First-principles data

| formula | symmetry | system | method | result |
|---|---|---|---|---|
| ordered ZnS₀.₂Se₀.₆Te₀.₂ | #160 | (11-20) slab, 6.0 Å film | HSE06 | mean distance to the closest neighbouring atom 2.399 Å; film thickness (nucleus to nucleus) 4.784 Å; shortest interatomic distance d_min 2.267 Å |
| Li₂PdBr₆ | #162 | free-standing 2D crystal, 2 layers | HSE06+D3 | mean distance to the closest neighbouring atom 2.515 Å; out-of-plane distance between the outermost atoms 9.324 Å; avg. interlayer spacing 6.439 Å |
| VIn₃₁ | #139 | - | r2SCAN+rVV10 | density of electronic states g(E) within roughly 0.4 eV on either side of the Fermi level 0.444 states/eV per atom; spin polarization around the Fermi energy 7.20 %; largest local magnetic moment (spin contribution) 3.118 μB |
| LiO₂Cl | #138 | free-standing 2D crystal, 3 layers | HSE06+D3 | electron affinity (EA) 1.19 eV |